Calculated properties

Task: estimate the transition-state theory on rev-vdW-DF2//r²SCAN+rVV10 result for tricarbonyl(1,3-cyclohexadiene)ruthenium adsorbed on a full inhibitor layer of 3-hexyne (bound by hexyne → C6H9* + ½ H2; 3.2 per nm²) on bare Ru(0001) (1.57 nm² cell, gas at 10 Pa) (remark: not checked against measurements; with estimated vibrations).
Answer: log10(equilibrium coverage) of the molecularly adsorbed species at 250 °C, as a fraction of sites and with reactions neglected -11.1

Task: estimate the RPBE//rev-vdW-DF2 result for Mo(CH2CHCH2)(CH2CHCH)_ads on molybdenum (110) (remark: the same calculation in rev-vdW-DF2 missed its lab check; some starts fell apart, so it may be short-lived).
Answer: formation energy (reference species: Mo(s), CH4(g), H2(g)) 6.17 eV

Task: estimate the ωB97M-V//PBE0-D3(BJ) result for the gas-phase reaction SiHCl3 + H2O → SiCl3(OH) + H2 (remark: not checked against measurements; the barrier from the reactants' complex may be much higher).
Answer: ΔH^‡ at 298 K for one step, referenced to isolated reactants 139.4 kJ/mol, Gibbs free energy of activation at 298 K and 1 bar (one step, relative to separated reactants) 182 kJ/mol, Gibbs free energy of activation at 500 K and 1 bar (one step, relative to separated reactants) 211 kJ/mol and Gibbs free energy of activation at 700 K and 1 bar (one step, relative to separated reactants) 241 kJ/mol

Task: estimate the ωB97M-V/SMD//B3LYP-D4 with no outer waters result for the aqueous [Ru(C2H2O2S)(H2O)4]⁺ ion (octahedral, doublet, ligand bound by 1 carboxyl O and 1 thiol S; ligand, in any protonation state: thioglycolate).
Answer: Ru-O(carboxyl) bond order (Wiberg) 0.43, Wiberg bond order from Ru to the ligand's thiol S 1.1, lowest Ru–H2O bond order (Wiberg) 0.20 and maximum Ru–OH₂ Wiberg bond index 0.34

Task: estimate the transition-state theory on r²SCAN+rVV10 result for the reaction [C4H12NSi]* + Ru(tmm)(CO)3 → [C4H12NSi]Ru(tmm)(CO)2* + CO (Ru(tmm)(CO)3 = tricarbonyl(trimethylenemethane)ruthenium) at a full inhibitor layer of bis(dimethylamino)dimethylsilane (bound by SiMe2(NMe2)2 + H* → SiC4H12N* + C2H7N; 1.7 per nm²) on amorphous HfO2 surface bearing 6.7 OH groups per nm² (1.19 nm² supercell, gas pressure 10 Pa) (remark: not checked against measurements; an unconfirmed saddle; one patch of a glass that a learned potential made; with estimated vibrations).
Answer: log10 A (s⁻¹), reaction from the adsorbed state, 250 °C 13.2 and log10[k(250 °C)/s⁻¹] for the adsorbed precursor state reacting -6.8

Q: What does DFT (PBEsol) give for the perovskite modification of SrTiO3 ((111) film clamped to the lattice of SrIrO3, space group Cc, pseudocubic axes a ≤ b ≤ c) (remark: not checked against measurements; its symmetry isn't settled)?
A: The a-axis lattice constant is 3.906 Å, the b-axis lattice constant is 3.910 Å, the c-axis lattice constant is 3.910 Å, the unit-cell volume per formula unit (V/Z) is 59.69 Å3, the average bond angle at the anions bridging octahedra is 170.7 ° and the maximum deviation of the cell angles from 90° is 0.6 °.

Task: estimate the DFT (r2SCAN) result for a Ga atom (bonded to 5 O; 2.60 Å from the defect) at interstitial H (charge -1; as a hydroxyl; nearest metals Ga at 2.4 Å, Ga at 2.6 Å, Zn at 2.9 Å, In at 2.9 Å and Zn at 3.0 Å) in amorphous InGaZnO4 (remark: such values missed their lab check; a learned potential made the glass; it may ionize in a larger cell; metals trap two of the electrons, and in HSE06 such forms are almost never as stable as charge +1; includes a lasting rearrangement of the glass).
Answer: gallium-71 quadrupolar coupling C_Q -19.6 MHz and ηQ 0.74

Q: What does DFT (LDA) give for calcium-doped tetragonal ZrO2 (space group P42/nmc) with Ca on 3.12% of its cation sites and compensating vacancies on 1.56% of its O sites (coherent with the (111) plane of the polar phase at +2% biaxial strain, in its own most stable orientation, one SQS supercell (Zr31CaO63)) (remark: the same calculation in r2SCAN+rVV10 missed its lab check; the tetragonal cell is distorted, and is tetragonal only on average)?
A: The energy relative to the polar o-phase (Pca2_1) film is 0.7 meV per formula unit.

Q: What does r²SCAN+rVV10 give for Cu_3 on β-Si3N4(10-10) (4.5 NH2 nm⁻² and 4.5 NH nm⁻²) (without surface reaction) (remark: this method missed its lab check; may include a change of the surface itself)?
A: The energy of the heaped or upright form less the flat-lying form is -0.02 eV.

Q: What does r²SCAN+rVV10 give for NH3 adsorbed on zinc-blende ZnS(110), with one H2S for each top Zn, a third of them split into SH and H (associative (non-dissociative) adsorption at 0.82 nm⁻²) (remark: the surface is metastable, as it has a lower form; at best metastable, as a reacted form is lower in r2SCAN+rVV10)?
A: The Bader net charge on the adsorbed molecule or its fragments is 0.08 e and the VL shift upon adsorption is -0.39 eV.

Q: What does DFT (PBEsol) give for the band of the bend of CH bonded to two C and Hf (mixed with the rock of CH3 bonded to N; the 3rd highest in wavenumber of 6 such; 2 modes per cell) at the reacting site after the step O-H* + HfCp(NMe2)3 → O-Hf(C5H5)(NMe2)2* + HNMe2 on Q³ α-cristobalite SiO2(101) surface (4.9 SiOH nm⁻²) (A_cell = 1.6 nm²) (remark: such values missed their lab check in r2SCAN+rVV10; the product may have lower forms)?
A: The mean harmonic wavenumber weighted by IR intensity is 1042 cm⁻¹.

Q: What does DFT (r2SCAN) give for an O atom (neighbours Zn at 1.97 Å (which has 4 O), In at 2.13 Å (5 O), In at 2.25 Å (6 O), In at 2.49 Å (4 O); 2.1 Å from the defect) at an O vacancy (charge +1; the missing O was bonded to 2 In and 1 Ga; nearest metals In at 1.7 Å, Ga at 1.8 Å, In at 2.5 Å, Ga at 2.9 Å and Zn at 3.0 Å) in amorphous In-Ga-Zn oxide (In:Ga:Zn = 2:3:1) (remark: a learned potential made the glass; this form is never the stable one in HSE06)?
A: The atomic s spin population ρs in the PAW sphere is 0.009 electrons and the atomic p spin population (PAW sphere) is 0.069 electrons.

Q: What does r²SCAN+rVV10 give for initially clean monoclinic ZrO2(-111) with 0.8 × 10¹⁴ O atoms per cm² replaced, each by 2 Cl atoms (A = 1.33 nm² per surface cell)?
A: The E_VBM − E_vac of the slab is -7.20 eV and the E_CBM − E_vac of the slab is -3.13 eV.

Q: What does RPBE give for Ir_1 on Rh(111) (remark: the same calculation in r2SCAN+rVV10 missed its lab check on metal adatoms; functionals disagree on its spin)?
A: The E_ads (vs. isolated atom, negative = bound) is -4.447 eV.

Q: What does CCSD(T)//PBE0-D3(BJ) give for the gas-phase reaction GaH2Me → GaH2 + Me (remark: not checked against measurements)?
A: The bond dissociation energy at 298 K (as an enthalpy) is 319.3 kJ/mol.

Q: What does r²SCAN+rVV10 give for bis(cyclopentadienyl)dihydridomolybdenum adsorbed on amorphous MoO3 with 4.1 OH/nm² (model of the native oxide on Mo) (slab cell with a surface area of 1.46 nm²) (remark: not checked against measurements; one patch of a glass that a learned potential made)?
A: The molecular adsorption energy (negative if bound) is -2.12 eV.

Q: What does r²SCAN+rVV10 give for a surface O atom (bonded to 3 Al; 3.8 Å below the adsorbate-free surface's top heavy atom) beside reacted ZnEt2 (split into C2H5Zn (on O) and C2H5 (on Al)) on amorphous Al2O3 bearing 7.2 OH groups per square nanometer (surface concentration Γ = 0.45 nm⁻²) (remark: one small patch, and a learned potential made the glass; the surface is metastable, as it has a lower form; other products may be lower)?
A: The d_min(O–Al) is 1.79 Å and the largest bonded O–Al distance is 1.87 Å.

Task: estimate the rev-vdW-DF2 result for the reaction Ni(CH3CH(CH2)CH3)(tmeda)Cl* + H* → Ni(tmeda)Cl* + CH3CH(CH3)CH3* on Al/Ni-terminated NiAl(110) (tmeda: tetramethylethylenediamine) (remark: this method puts whole depositions too far uphill).
Answer: reaction energy E_rxn, non-interacting separate adsorbates -1.56 eV

Q: What does rev-vdW-DF2 give for adsorbed SiH3SiHSiH3 on Si-terminated TaSi2(10-12) (remark: this method missed its lab check; an adsorbate has partly split; some starts fell apart, so it may be short-lived)?
A: The E_form using SiH4 gas and H2 gas as references is -1.43 eV.

Task: estimate the TASK result for near-interface oxygen vacancy in a-HfO2/a-InGaZn4O7 (1.8 Å from interface 1 in a-InGaZn4O7, coordinated by 1 Ga, 1 In and 2 Zn) (remark: one site in one model; one charge is only metastable; the glass itself may hold the carrier; not converged with the cell's size; a lower structure may be missing; the same calculation in HSE06 missed its lab check).
Answer: (+2/0) charge transition level above the a-InGaZn4O7 VBM 2.34 eV

Q: What does CCSD(T)//ωB97X-D3(BJ) give for gaseous TaOI (name: iodooxotantalum) (remark: not checked against measurements; a ground state's spin is unsure; probably a little low, as the bonds to iodine come out too short)?
A: The vertical EA is 1.90 eV.

Q: What does PBEsol (partly with r²SCAN force constants) give for zinc-blende GaAs in F-43m?
A: The upper frequency limit of the phonon spectrum is 8.51 THz, the slow S-wave velocity VS2 averaged over propagation directions is 2.64 km s⁻¹, the fast S-wave velocity VS1 averaged over propagation directions is 3.01 km s⁻¹ and the directionally averaged longitudinal sound velocity is 4.92 km s⁻¹.

Task: estimate the LAK on r²SCAN geometries result for an O atom (bonded to 4 Zn; 2.96 Å from the defect) at an O vacancy holding one H (charge +1; as H on metal; the missing O was bonded to 2 In and 1 Zn; nearest metals Zn at 1.9 Å, In at 1.9 Å, In at 2.1 Å, Zn at 3.4 Å and Zn at 3.5 Å) in amorphous In-Zn mixed oxide with a molar In-to-Zn ratio of 1:1 (remark: such values missed their lab check; a learned potential made the glass).
Answer: ¹⁷O quadrupole coupling C_Q (eQV_zz/h) -1.63 MHz

Q: What does r²SCAN+rVV10//rev-vdW-DF2 give for adsorbed CH3CN on Si-terminated CoSi2(111) (remark: the same calculation in rev-vdW-DF2 missed its lab check on binding energies)?
A: The adsorption free energy in the harmonic approximation at 200 °C and 10 Pa is -0.21 eV, the adsorption free energy in the harmonic approximation at 300 °C and 10 Pa is 0.05 eV and the adsorption free energy in the harmonic approximation at 400 °C and 10 Pa is 0.31 eV.

Task: estimate the HSE06 on r²SCAN+rVV10 geometries result for indium-doped HfO2 in the polar Pca2_1 phase, In on 18.8% of cation sites with compensating V_O on 4.69% of O sites (σ = 0, Hf26In6O61 SQS (one configuration), homogeneous P reversal through Pbcm, O anions traversing the metal planes) (remark: not checked against measurements).
Answer: transition-state energy for polarization switching, relative to the initial polar state 203.3 meV per formula unit

Task: estimate the r²SCAN+rVV10 result for a free-standing (110) film of 8 cation layers cut from tetragonal (P42/nmc) Hf0.5Zr0.5O2 (indexed on a 3.6 × 3.6 × 5.2 Å cell, Hf and Zr in alternate planes, bare) (remark: not checked against measurements; it may have no barrier to the lower form; only metastable).
Answer: in-plane cation–anion polar displacement magnitude δ∥ at the film center 0.079 Å and absolute out-of-plane polar displacement of the cations with respect to the anions at mid-film 0.000 Å

Task: estimate the DFT (r2SCAN) result for a Ga atom (bonded to 5 O; 3.56 Å from the defect) at an O vacancy holding one H (charge -1; as H on metal; the missing O was bonded to 2 Ga and 1 Zn; nearest metals Ga at 1.2 Å, Ga at 1.8 Å, Zn at 2.5 Å, Ga at 3.3 Å and Ga at 3.3 Å) in amorphous Ga-Zn oxide (Ga:Zn = 5:1) (remark: such values missed their lab check; a learned potential made the glass; metals trap two of the electrons, and in HSE06 such forms are almost never as stable as charge +1; the sign means little, as η is near 1).
Answer: gallium-71 quadrupolar coupling C_Q -14.8 MHz and ηQ 0.94

Task: estimate the r²SCAN-D4//PBE0-D3(BJ) result for the gas-phase reaction Fe(Me-amd)3 → Fe(Me-amd)2 + Me-amd (Me-amd: N,N'-dimethylacetamidinato) (remark: not checked against measurements; a ground state's spin is unsure).
Answer: bond dissociation energy at 298 K (as an enthalpy) 209.7 kJ/mol

Task: estimate the B3LYP-D4/C-PCM result for the first transition state in the aqueous oxidation of the Ge-Si bond of Ge(SiH3)2F-SiH3 (a cluster model of SiGe) by peracetic acid (3 further explicit waters, etchant at 1 mol/L, multistep oxidation; at this point: Si-O forms and H transfer).
Answer: Ge(central)–Si(leaving) bond length 2.395 Å and imaginary frequency magnitude 60 cm⁻¹

Q: What does RPBE//PBE0-D3(BJ) give for the gas-phase reaction Al(CH3CH(CH2)CH3)I2 → AlI2 + CH3CH(CH2)CH3 (remark: not checked against measurements)?
A: The molar enthalpy of reaction at 298 K is 258.9 kJ/mol.

Task: estimate the DFT (PBEsol) result for Ti on Al's site in Al3Zr in I4/mmm (the 4e Al site, D023 structure) (remark: not checked against measurements).
Answer: defect formation energy relative to the lowest-energy Ti site at the Al-rich limit where a native defect becomes spontaneous 2.78 eV, defect formation energy relative to the lowest-energy Ti site at the Zr-rich limit where a native defect becomes spontaneous 0.00 eV and formation energy relative to the most stable Ti site, at the midpoint of the chemical potential range 1.04 eV

Q: What does HSE06 on r²SCAN+rVV10 geometries give for dysprosium-doped tetragonal Hf0.5Zr0.5O2 (space group P42/nmc) with Dy on 18.8% of its cation sites and compensating vacancies on 4.69% of its O sites (cell and ions relaxed to zero stress, single Hf13Zr13Dy6O61 SQS cell) (remark: not checked against measurements; the tetragonal cell is distorted, and is tetragonal only on average; nearer to cubic than to tetragonal; 4f levels left out)?
A: The computed band-gap energy (counting any defect levels) is 5.55 eV.